First-principles data

Crystal	Symmetry	Method	Result
tetragonal Cu1 Fe4 Ni15	P4/mmm, no. 123	DFT (r2SCAN)	occupation n_3d per Fe atom 6.6; E_F-referenced center of mass of the occupied Fe 3d partial DOS -3.76 eV; occupation n_3d per Ni atom 8.8; E_F-referenced center of mass of the occupied Ni 3d partial DOS -2.40 eV; occupation n_3d per Cu atom 9.7; E_F-referenced center of mass of the occupied Cu 3d partial DOS -3.06 eV
orthorhombic Ga1 Hf2 Zn1	Amm2, no. 38	DFT (r2SCAN)	occupation n_4p per Ga atom 2.7; E_F-referenced center of mass of the occupied Ga 4p partial DOS -2.78 eV
orthorhombic Fe2 O9 Te3	Pnma, no. 62	r2SCAN+U	occupation n_3d per Fe atom 5.6; mean energy of the filled iron 3d states measured from the valence band edge -5.83 eV; occupation n_5s per Te atom 1.4; mean energy of the filled tellurium 5s states measured from the valence band edge -8.04 eV; occupation n_5p per Te atom 1.9; mean energy of the filled tellurium 5p states measured from the valence band edge -4.27 eV
hexagonal Cu3 Ni1	P63/mmc, no. 194	DFT (r2SCAN)	occupation n_3d per Ni atom 9.0; E_F-referenced center of mass of the occupied Ni 3d partial DOS -1.30 eV; occupation n_3d per Cu atom 9.8; E_F-referenced center of mass of the occupied Cu 3d partial DOS -2.92 eV
monoclinic Fe1 La8 Pd2	C2/m, no. 12	DFT (r2SCAN)	occupation n_5d per La atom 2.2; E_F-referenced center of mass of the occupied La 5d partial DOS -1.25 eV; occupation n_4f per La atom 0.1; E_F-referenced center of mass of the occupied La 4f partial DOS -1.28 eV; occupation n_3d per Fe atom 7.0; E_F-referenced center of mass of the occupied Fe 3d partial DOS -1.54 eV
La2Ni6B	R-3m	DFT (r2SCAN)	occupation n_2p per B atom 2.8; E_F-referenced center of mass of the occupied B 2p partial DOS -3.91 eV
monoclinic Cu1 Pd2 Pt8	C2/m, no. 12	DFT (r2SCAN)	occupation n_4d per Pd atom 9.2; E_F-referenced center of mass of the occupied Pd 4d partial DOS -3.11 eV; occupation n_5d per Pt atom 8.9; E_F-referenced center of mass of the occupied Pt 5d partial DOS -3.28 eV; occupation n_3d per Cu atom 9.8; E_F-referenced center of mass of the occupied Cu 3d partial DOS -1.96 eV
monoclinic C3 In3 Nb4 V2	C2/c, no. 15	DFT (r2SCAN)	occupation n_5p per In atom 2.2; E_F-referenced center of mass of the occupied In 5p partial DOS -3.42 eV; occupation n_2p per C atom 3.2; E_F-referenced center of mass of the occupied C 2p partial DOS -4.68 eV
La6Ni6P17	I-43m	DFT (r2SCAN)	occupation n_3p per P atom 3.6; E_F-referenced center of mass of the occupied P 3p partial DOS -3.84 eV
C6H8Cl2CuN4	P-1	r2SCAN+rVV10	occupation n_1s per H atom 0.6; mean energy of the filled hydrogen 1s states measured from the valence band edge -7.16 eV; occupation n_3p per Cl atom 5.6; mean energy of the filled chlorine 3p states measured from the valence band edge -1.82 eV
tetragonal La3 N1 Zn1	P4/mbm, no. 127	r2SCAN+rVV10	occupation n_2p per N atom 3.9; E_F-referenced center of mass of the occupied N 2p partial DOS -3.00 eV
tetragonal RbCrF3 perovskite	I4/mcm, no. 140	r2SCAN+U	occupation n_4p per Rb atom 6.0; mean energy of the filled rubidium 4p states measured from the valence band edge -11.36 eV; occupation n_3d per Cr atom 4.3; mean energy of the filled chromium 3d states measured from the valence band edge -1.81 eV; occupation n_2p per F atom 5.7; mean energy of the filled fluorine 2p states measured from the valence band edge -5.94 eV